{"formula": "Hf2S", "sg": "P63/mmc", "xc": "DFT (PBEsol)", "electrical resistivity at 300 K [micro-ohm cm]": 41.9}
{"formula": "Pt-Au compound PtAu", "sg": "P4/nmm", "measured": "Au0.5Pt0.5 (alloy): band gap = 0 eV (metallic, no gap)", "xc": "HISS", "calculated band gap Eg [eV]": 0.00}
{"formula": "Sr-Ca-Pt-Cu compound SrCaPt3Cu", "sg": "R3m", "xc": "DFT-LDA", "V/N [Å^3/atom]": 17.9}
{"formula": "Mg2HgSTe2", "sg": "Imm2", "xc": "HSE06 hybrid DFT", "calculated direct band gap [eV]": 1.759}
{"formula": "ZnAlAsS", "sg": "R3m", "case": "(10-10) plane strained biaxially by +3%, remaining dimensions unchanged", "xc": "MGGAC", "calculated direct band gap [eV]": 2.158}
{"formula": "K2Pb2S3 (potassium lead sulfide)", "sg": "C2/m", "xc": "r2SCAN meta-GGA", "mean bond length at the K site for 4-fold coordination [angstrom]": 3.088}
{"formula": "Ta2Si (tantalum silicide)", "sg": "I4/mcm", "xc": "r2SCAN meta-GGA", "V/N [Å^3/atom]": 16.0}
{"formula": "Na2TlPO4", "sg": "I-42m", "xc": "r2SCAN meta-GGA", "V/N [Å^3/atom]": 14.5}
{"formula": "Y2La2O (yttrium lanthanum oxide)", "sg": "P4/mmm", "xc": "r2SCAN meta-GGA", "electronic density of states near the Fermi level (within about 0.2 eV) [states/eV per atom]": 1.285, "unscreened plasma energy averaged over polarisation directions [eV]": 3.942, "ωp (basal plane) [eV]": 4.141, "intraband plasma frequency ωp (E ∥ c) [eV]": 3.508, "product of resistivity and electron mean free path, averaged over directions [10⁻¹⁶ Ω m²]": 11.51, "resistivity–mean free path product in the basal plane [10⁻¹⁶ Ω m²]": 10.78}
{"formula": "Ba2ZnH6", "sg": "P-3m1", "case": "-1.2% biaxial strain in the (0001) plane", "xc": "PET-MAD-S 1.6+D3(BJ) (machine-learned potential)", "V/N [Å^3/atom]": 12.8}
{"formula": "MoTiSe2Te2", "sg": "P2/m", "xc": "r2SCAN+rVV10", "ΔHf [eV/atom]": -0.64}
{"formula": "SnCd2Zn3Te6 (tin cadmium zinc telluride)", "sg": "P3m1", "xc": "PET-OMat-S (machine-learned potential)", "V/N [Å^3/atom]": 34.2}
{"formula": "BeZnGeSiAs4", "sg": "I-4", "xc": "SevenNet-0 (machine-learned potential)", "remark": "without LO-TO splitting", "highest optical phonon frequency at Γ [cm^-1]": 441}
{"formula": "K2AlGaS4 (potassium aluminum gallium sulfide)", "sg": "C2", "xc": "PBEsol+SOC", "calculated band gap Eg [eV]": 3.15}
{"formula": "ordered In0.5Ga0.5S", "sg": "R3m", "case": "(0001) biaxial strain, ε = -1%", "xc": "r2SCAN+D3(BJ)", "out-of-plane strain normal to (0001) [%]": 0.626}
{"formula": "MgZnSSe", "sg": "R3m", "xc": "r2SCAN meta-GGA", "lattice parameter a [angstrom]": 4.002, "c [angstrom]": 39.37, "density [g/cm3]": 3.662, "mean nearest-neighbour distance [angstrom]": 2.417, "minimum distance from Zn to its nearest neighbors [angstrom]": 2.336, "largest Zn–ligand distance in the first coordination shell [angstrom]": 2.458}